{"compound": "La2Au3AgAl4", "space_group": "C222", "system": "substitutional In on the Al site (site 2 of 3), substitution level 1/12", "method": "DFT (r2SCAN)", "substitution energy [eV]": 0.4}
{"compound": "Co2CuAl2", "space_group": "R-3m", "system": "substitutional Ga on the Co site, substitution level 1/14", "method": "DFT (r2SCAN)", "substitution energy [eV]": -0.4}